With PBEsol+DMFT, we obtain for MgMnAu2 (Fm-3m) a largest lasting moment of a d shell in the paramagnet of 3.700 μB and a largest instantaneous moment of a d shell of 3.792 μB. Calculations on Sr6Pt2Au (P-31m) with optB88-vdW yield a volume of 38.0 Å³/atom. With r2SCAN meta-GGA, we obtain for CuFeSb (P4/nmm) (remark: without LO-TO splitting) a top optical phonon of 244 cm-1. Calculations on Ga8NAs4Sb3 (R3m) with r2SCAN meta-GGA yield a density of 5.441 g/cm³, a mean distance to the nearest neighbour of 2.408 Å, a lattice constant a of 4.054 Å, a lattice constant c of 79.55 Å and a mean distance from the Ga site to its first shell of neighbours of 2.482 Å. Calculations on In8O8Te3S (P4/mmm) (lattice parameters set to Bi8O8Te3S values) with GGA-PBEsol yield a mean distance to the nearest neighbour of 2.454 Å and a mean distance from the In site to its 4 nearest neighbours of 2.219 Å. With r2SCAN50, we obtain for AuCdAlTe3 (Cm) a computed smallest direct gap of 2.991 eV. Calculations on GaAl5P5N (P3m1) with PET-OMat-S (machine-learned potential) yield an energy of formation of -0.53 eV/atom. With GGA-PBEsol, we obtain for Ca6SnSiO2 (P4/mmm) ((110)-plane biaxial strain: +2.4%) an energy relative to the unstrained cell of 9.376 meV/atom and a mean in-plane stress, positive in tension of 2.951 GPa. With GGA-PBEsol, we obtain for strontium silicofluoride (R-3) a density of 2.788 g/cm³, a mean distance to the nearest neighbour of 1.790 Å, a lattice constant a of 5.780 Å, a lattice constant c of 14.19 Å and a mean distance from the Si site to its 6 nearest neighbours of 1.704 Å. With HSE12s, we obtain for TiFePt2 (I4/mmm) a computed band gap of 0.00 eV. Calculations on PrAg2Ga2 (I4/mmm) with WC yield a density of states within about 0.2 eV of the Fermi level of 3.291 states/eV per atom, a spin polarisation near the Fermi level of 80.12 % and a largest spin moment on one atom of 2.104 μB. With DFT-LDA, we obtain for MgYRh2Ga2 (P-3m1) an energy of formation of -0.75 eV/atom. Calculations on Hf3S5Te (P3m1) with DFT-LDA yield a density of states within about 0.2 eV of the Fermi level of 0.201 states/eV per atom. With HSE06 hybrid DFT, we obtain for LaInHgS3 (Cmcm) (uniaxially strained by +1% along [100], zero transverse strain) a computed smallest direct gap of 1.571 eV. Calculations on Zn2Pt3 (R-3m) with PET-OMat-S (machine-learned potential) yield a volume of 15.2 Å³/atom. Calculations on Zr4Ti4ZnAg3 (I4mm) with r2SCAN meta-GGA yield a volume of 18.9 Å³/atom.